Computed values

r2SCAN gives Pt<sub>4</sub>CsGe<sub>4</sub> [I4/m, No. 87] a formation energy of -0.47 eV per atom.
As measured, ZnTiO3 (R-3) has a formation enthalpy of -309.1 kcal/mol (298 K). r2SCAN predicts that LiNbO3-type ZnTiO3 [R3c] has a formation energy of -2.63 eV per atom.